First-principles data

- OH-terminated amorphous SiO2 (4.1 OH nm⁻²), (2,4-dimethylpentadienyl)(ethylcyclopentadienyl)ruthenium adsorbed on a full inhibitor layer of butylphosphonic acid (bound by BuPO3H2 + OH* → PC4H10O3* + H2O; 3.4 per nm²), 1.45 nm² of surface per supercell: optB88-vdW//r²SCAN+rVV10 (remark: not checked against measurements; one patch of a glass that a learned potential made; the slab has a lower form) molecular adsorption energy (negative if bound) -1.18 eV
- bare Ru(0001) slab, bis(acetylacetonato)dicarbonylruthenium adsorbed on a full inhibitor layer of aniline (bound by aniline → C6H6N* + ½ H2; 1.9 per nm²), less one molecule per cell,, 1.57 nm² of surface per supercell: r²SCAN+rVV10 (remark: not checked against measurements) molecular adsorption energy (negative if bound) -3.15 eV
- bare TiN(100), bis(ethylbenzene)molybdenum adsorbed on a full inhibitor layer of butylphosphonic acid (bound by BuPO3H2 → PC4H10O3* + ½ H2; 5.6 per nm²), less one molecule per cell,, 1.78 nm² cell: rev-vdW-DF2//r²SCAN+rVV10 (remark: not checked against measurements; its electronic state is in doubt) molecular adsorption energy (negative if bound) -0.49 eV
- bare W(110), methoxo(methyl)bis(methylcyclopentadienyl)hafnium adsorbed on a full inhibitor layer of 3-hexyne (bound by hexyne → C6H9* + ½ H2; 3.4 per nm²), 1.48 nm² cell: rev-vdW-DF2//r²SCAN+rVV10 (remark: not checked against measurements) molecular adsorption energy (negative if bound) -0.63 eV
- a-Si3N4 with 4.3 NH2/nm² and 4.3 NH/nm², ethanol adsorbed, 1.16 nm² of surface per supercell: HSE06-D3(BJ)//r²SCAN+rVV10 (remark: not checked against measurements; one patch of a glass that a learned potential made; the slab has a lower form) molecular adsorption energy (negative if bound) -0.88 eV
- bare Cu(111) slab, tetrakis(dimethylamido)hafnium adsorbed on a full inhibitor layer of CF3COOH (bound by CF3COOH → C2O2F3* + ½ H2; 6.1 per nm²), 1.48 nm² of surface per supercell: optB88-vdW//r²SCAN+rVV10 (remark: not checked against measurements; the adsorbed precursor is ionized, so this holds only at about one per cell) molecular adsorption energy (negative if bound) -1.33 eV
- bare Mo(110) slab, TiCl4 adsorbed, 1.12 nm² of surface per supercell: optB88-vdW//r²SCAN+rVV10 (remark: not checked against measurements; the adsorbed molecule has a nearly broken bond) molecular adsorption energy (negative if bound) -3.56 eV
- hydroxylated m-ZrO2(-111), bridging OH coverage 4.5 nm⁻², trimethoxy(propyl)silane adsorbed, 1.33 nm² of surface per supercell: ωB97M-V//r²SCAN+rVV10 (remark: not checked against measurements; includes a rearrangement of the surface) molecular adsorption energy (negative if bound) -2.33 eV